First-principles data

When C16 Zr2Ni (r2SCAN-optimized geometry) is calculated with r²SCAN, the mean Fermi velocity is 2.85 ×10⁵ m/s.

When ZrBi2 in Pnnm (relaxed using the r2SCAN functional, c the shortest axis and b the longest) is calculated with PBEsol (remark: without dispersion, so weakly bound layers or chains may lie too far apart), the mean Fermi velocity is 3.50 ×10⁵ m/s.

We ran PBEsol on L12 ZrRh3 (r2SCAN-optimized geometry) and found that its mean Fermi velocity is 5.29 ×10⁵ m/s.

We ran HSE06 on Re3As7 in Im-3m (r2SCAN-optimized geometry) and found that its mean Fermi velocity is 2.55 ×10⁵ m/s.

When ScAu2 in I4/mmm (r2SCAN-optimized geometry) is calculated with HSE06, the mean Fermi velocity is 8.20 ×10⁵ m/s.

We ran r2SCAN+SOC on LaRh3 in R-3m (r2SCAN-optimized geometry) and found that its mean Fermi velocity is 3.14 ×10⁵ m/s.

When WNi4 in I4/m (r2SCAN-optimized geometry) is calculated with PBEsol, the mean Fermi velocity is 2.54 ×10⁵ m/s.

When La2H5 in I41/amd (r2SCAN structure) is calculated with LAK, the mean Fermi velocity is 4.44 ×10⁵ m/s.

We ran r2SCAN+SOC on BaPd2Sb2 in P4/nmm (r2SCAN-optimized geometry) and found that its mean Fermi velocity is 5.51 ×10⁵ m/s.

We ran HSE06 on CuAl2-type Zr2Rh (r2SCAN-optimized geometry) (remark: the lattice has imaginary phonons at 295 K in one or more functionals) and found that its mean Fermi velocity is 3.44 ×10⁵ m/s.

We ran r²SCAN on TaNi2Te2 in Pnma (at the r2SCAN equilibrium geometry, lattice constants ordered b < a < c) (remark: without dispersion, so weakly bound layers or chains may lie too far apart) and found that its mean Fermi velocity is 3.83 ×10⁵ m/s.

We ran LAK on La3Sn7 in Cmmm (geometry optimized at the r²SCAN level, axis convention a < c < b) and found that its mean Fermi velocity is 6.35 ×10⁵ m/s.

When PtSn4 in Ccce (r2SCAN structure, axes c < a < b) is calculated with r2SCAN+SOC, the mean Fermi velocity is 6.63 ×10⁵ m/s.

When T2-Mo5SiB2 (r2SCAN-optimized geometry) is calculated with r²SCAN, the mean Fermi velocity is 4.68 ×10⁵ m/s.

We ran PBEsol on Ca2Pt2Cd in Immm (relaxed using the r2SCAN functional, a the shortest axis and c the longest) and found that its mean Fermi velocity is 7.28 ×10⁵ m/s.

When C49 TiSi2 in Cmcm (geometry optimized at the r²SCAN level, axis convention a < c < b) is calculated with LAK, the mean Fermi velocity is 5.25 ×10⁵ m/s.